{"compound": "reaction Ru(cymene)(chd)* → Ru(cyclo[C(C(CH3)2)CHCHC(CH3)CHCH])(chd)* + H* on Ru(0001) precovered with 10.1 H per nm²", "system": "1.59 nm² cell, chd: 1,3-cyclohexadiene, cymene: p-cymene", "method": "rev-vdW-DF2", "remark": "the search may have missed a lower arrangement of the layer", "r(C···H) of the scissile bond in the transition structure [Å]": 1.52, "imaginary frequency of the transition state (magnitude, rigid slab) [1/cm]": 824, "net charge on the adsorbate at the saddle point (Bader partitioning) [e]": -0.14, "ZPE correction to the forward barrier [eV]": -0.14}